Nb1 O4 V1 (C2/c, No. 15) was studied in HSE, where its maximum magnitude of the atomic-sphere moment μ(V) equals 1.50 μB.